Simulation summary

## Zr3Ir2AuAl3 (P-62m)
r2SCAN results
magnitude of the Ir quadrupole coupling constant: 909 MHz
highest nuclear quadrupole resonance frequency of iridium: 455 MHz
main component V_zz of the EFG tensor at Au: 24.7 ×10²¹ V/m²
quadrupole asymmetry parameter for gold: 0.00
magnitude of the Au quadrupole coupling constant: 326 MHz
highest nuclear quadrupole resonance frequency of gold: 163 MHz

## In0.125Al0.375Ga0.5N/In0.3125Al0.4375Ga0.25N on GaN(0001)
HSE06 with spin–orbit coupling results
remark: this method failed a lab check: barrier for holes
valence band lineup (In0.125Al0.375Ga0.5N measured from In0.3125Al0.4375Ga0.25N): -0.164 eV

## Hf0.625Mo0.375O2 (P21/c), random alloy
r2SCAN results
net magnetic spin moment μ_spin: 0.00 μ_B/atom

## RbTiSe2S (P-1, triclinic)
r2SCAN+rVV10 shifted to the HSE06 gap results
α_direct at λ = 589 nm: 8.1 per μm

## Ni5Cu6 (C2/m, monoclinic)
r2SCAN with spin–orbit coupling results
MAE/V: 0.076 MJ/m³
anisotropy energy E_ani: 0.011 meV per magnetic atom

## NaHSeO4 (P21/c, monoclinic), T = 300 K
r2SCAN results
heat-capacity-weighted anharmonic phonon linewidth as a percentage of frequency: 4.2

## TiAgAu (P4/nmm, tetragonal), Mössbauer hyperfine parameters of 197Au
r2SCAN results
nuclear quadrupole splitting of Au: -2.12 mm/s
main component V_zz of the EFG tensor at Au: -20.0 ×10²¹ V/m²
quadrupole asymmetry parameter for gold: 0.00

## Y6NiBr10 (P-1, triclinic), p-type carriers
r2SCAN with spin–orbit coupling results
remark: The undoped crystal's own electrons and holes change the coefficient by 10 μV/K or more up to 10¹⁹ per cm³ at 600 K and up to 10²⁰ at 900 K, and the second set's often at heavier doping and lower temperature too. Those values, of which some even have their sign reversed, hang on the gap, and on giving electrons and holes the same relaxation time. r2SCAN usually makes a gap too narrow. HSE06 gives these bands a gap of 0.86 eV
thermoelectric power (TEP) at 600 K with doping of 1e+18 per cubic centimetre: 18 μV/K

## β-SiB3
r2SCAN results
polaron mass for electrons: 0.58 mₑ

## SrCaMn2O6 (Cmmm)
r2SCAN with spin–orbit coupling results
m_orb(Mn) for M ∥ b: -0.016 μ_B
Mn orbital moment for magnetization along the c axis: -0.015 μ_B

## BaAuS6 (P-1, triclinic), Mössbauer hyperfine parameters of 197Au
r2SCAN+rVV10 results
nuclear quadrupole splitting of Au: 3.02 mm/s
main component V_zz of the EFG tensor at Au: 27.9 ×10²¹ V/m²
quadrupole asymmetry parameter for gold: 0.37

## Ti3CrRu4 (P4/mmm)
r2SCAN with spin–orbit coupling results
MAE/V: 0.38 MJ/m³
anisotropy energy E_ani: 0.27 meV per magnetic atom

## P63/mmc CuS(0001) on P-4m2 AlInP2(112) [zincblende (110)]
r2SCAN+rVV10 with HSE06 band edges results
remark: this method failed a lab check: a barrier's change between two metals on one substrate
electron barrier height: 1.00 eV
hole barrier height: 1.19 eV

## Zr11Ir4Zn9 (Cmmm, orthorhombic), Mössbauer hyperfine parameters of 193Ir
r2SCAN results
nuclear quadrupole splitting of Ir: 5.58 mm/s
main component V_zz of the EFG tensor at Ir: 34.1 ×10²¹ V/m²
quadrupole asymmetry parameter for iridium: 0.61

## BaSb2F12 (P-1, triclinic), conduction-band electrons
HSE06 with spin–orbit coupling results
thermoelectric power (TEP) at 300 K with doping of 1e+21 per cubic centimetre: -23 μV/K

## LiAuCm4O8 (Cmmm, orthorhombic), Mössbauer hyperfine parameters of 197Au
r2SCAN results
nuclear quadrupole splitting of Au: 2.59 mm/s
main component V_zz of the EFG tensor at Au: 24.4 ×10²¹ V/m²
quadrupole asymmetry parameter for gold: 0.00

## MgMn2Au4Al (P4/mmm, tetragonal)
r2SCAN results
magnitude of the Au quadrupole coupling constant: 31.0 MHz
highest nuclear quadrupole resonance frequency of gold: 17.1 MHz

## Sb10Te82Se8 glass
r2SCAN with HSE06's shift results
calculated Tauc-plot optical bandgap: 0.761 eV
refractive index at 1550 nm: 4.502

## rock-salt LiI
revPBE results
ω_TO(Γ): 89.0 1/cm
measured: zone-centre TO phonon 144 cm⁻¹ (NaCl structure)

## Bi2Te2S on MoO3
r2SCAN+rVV10 results
remark: unreliable, as it has next to no gap
interlayer distance: 2.968 Å

## Al17O21N3 (P1), Fe on Al's site, site 1a at 0.0 1.0 0.51, in the growth that favours it most
r2SCAN with HSE06 band edges results
defect formation energy of the +1 charge state for E_F at the valence band edge: 1.74 eV

## Sc2Co2Ge (Immm, orthorhombic)
r2SCAN with spin–orbit coupling results
m_orb(Sc) for M ∥ b: -0.011 μ_B
m_orb(Ge) for M ∥ b: 0.003 μ_B
Sc orbital moment for magnetization along the c axis: -0.006 μ_B
Co orbital moment for magnetization along the c axis: 0.054 μ_B
Ge orbital moment for magnetization along the c axis: 0.001 μ_B

## Sr6Bi2O11 (P1, triclinic), conduction-band electrons
r2SCAN with spin–orbit coupling results
thermoelectric power (TEP) at 300 K with doping of 1e+18 per cubic centimetre: -426 μV/K
thermoelectric power (TEP) at 300 K with doping of 1e+19 per cubic centimetre: -234 μV/K
thermoelectric power (TEP) at 300 K with doping of 1e+20 per cubic centimetre: -77 μV/K
thermoelectric power (TEP) at 300 K with doping of 1e+21 per cubic centimetre: -14 μV/K

## SrBi2HfO6 (R3, rhombohedral)
r2SCAN results
polaron mass for electrons: 2.0 mₑ